DFT results

MnCo8 in I4/mmm; r2SCAN meta-GGA; mean energy of a set of vacancies 1.80 eV